First-principles data

According to PBEsol on HSE06 geometries, Mn on Hf's site in HfZrO4 (Pc) (polar orthorhombic phase, Hf and Zr in alternate (001) planes, charge -1, spin 2, about C1 symmetry, nucleus: Mn with 6 O at 1.93 to 2.44 Å, part of the defect and with the most spin) (remark: transition-metal guests' couplings missed their lab check; the orbital term is left out, and may be large) has an isotropic ⁵⁵Mn hyperfine coupling a of -89.5 MHz and an axial ⁵⁵Mn hyperfine coupling b (A∥ = a + 2b) of 28.5 MHz. At the PBEsol on HSE06 geometries level, the Mn_Al defect in aluminium nitride (AlN) (charge +1, spin 3/2, about Cs symmetry, nucleus: Mn with 4 N at 1.87 to 1.90 Å, part of the defect and with the most spin) (remark: transition-metal guests' couplings missed their lab check; the orbital term is left out, and may be large) shows an isotropic ⁵⁵Mn hyperfine coupling a of -87.6 MHz and an axial ⁵⁵Mn hyperfine coupling b (A∥ = a + 2b) of -25.7 MHz. At the PBEsol on HSE06 geometries level, As on N's site next to Mn on Ga's site in wurtzite GaN (P63mc) (charge 0, spin 2, about C3v symmetry, nucleus: Mn with 3 N at 1.99 to 2.00 Å and 1 As at 2.31 Å, part of the defect and with the most spin) (remark: transition-metal guests' couplings missed their lab check; the orbital term is left out, and may be large) shows an isotropic ⁵⁵Mn hyperfine coupling a of -78.0 MHz and an axial ⁵⁵Mn hyperfine coupling b (A∥ = a + 2b) of -25.2 MHz. At the HSE06 level, the Mn_Ga defect in monoclinic gallia (charge -1, spin 5/2, on the Ga site with 6 O at a mean 2.00 Å, about Cs symmetry, nucleus: Mn with 6 O at 2.06 to 2.25 Å, part of the defect and with the most spin) (remark: transition-metal guests' couplings missed their lab check; the orbital term is left out, and may be large) shows an isotropic ⁵⁵Mn hyperfine coupling a of -157 MHz and an axial ⁵⁵Mn hyperfine coupling b (A∥ = a + 2b) of -1.02 MHz. At the DD-PBE0 on HSE06 geometries level, the Au_Si-Mn_i associate in elemental silicon (Si) (charge 0, spin 2, about Cs symmetry, nucleus: Mn with 9 Si at 2.50 to 2.77 Å and 1 Au at 2.54 Å, part of the defect and with the most spin) (remark: transition-metal guests' couplings missed their lab check; sensitive to the k-mesh; rough, as it's sensitive to the k-mesh; the orbital term is left out, and may be large) shows an isotropic ⁵⁵Mn hyperfine coupling a of -32.6 MHz and an axial ⁵⁵Mn hyperfine coupling b (A∥ = a + 2b) of 4.58 MHz. At the DD-PBE0 on HSE06 geometries level, the Mn_B defect in c-boron nitride (charge 0, spin 2, about D2d symmetry, nucleus: Mn with 4 N at 1.81 to 1.82 Å, part of the defect and with the most spin) (remark: transition-metal guests' couplings missed their lab check; the ground state is unsure; the orbital term is left out, and may be large) shows an isotropic ⁵⁵Mn hyperfine coupling a of -75.6 MHz and an axial ⁵⁵Mn hyperfine coupling b (A∥ = a + 2b) of 10.7 MHz.